| Crystal | Space group | Case | Method | Work function [eV] |
|---|---|---|---|---|
| NiCu$_2$Al | #160 | (11$\bar{2}$0)-oriented surface, film thickness 7.9 Å | LDA | 4.34 |
| ordered Ba$_{0.5}$Ca$_{0.5}$Au | #225 | (110)-oriented surface, film thickness 10.7 Å | r²SCAN | 2.22 |
| Ni$_6$Zn$_2$N | #225 | (111)-oriented surface, film thickness 4.2 Å | r2SCAN+rVV10 | 5.32 |
| Y$_2$Rh$_2$Zn | #71 | (010)-oriented surface, film thickness 11.6 Å | OFR2 | 3.45 |
| half-Heusler TiIrAs | F-43m | (110) surface, 8.3 Å film | PBEsol | 4.26 |
| Y$_2$NiSi$_2$ | #12 | (010)-oriented surface, film thickness 8.3 Å | r²SCAN | 3.64 |
| Ca2AlF8 | C2/m | (100) surface, 8.8 Å film | HSE06 | 8.90 |
| FePtCu2 | P4mm | (110) surface, 3.8 Å film | PBEsol | 5.05 |